Within DFT (r2SCAN), the (311) surface plane of Ta₂ReOs₄GeB₂ [P4/mbm] is found to have an E_vac − EF of 4.87 eV.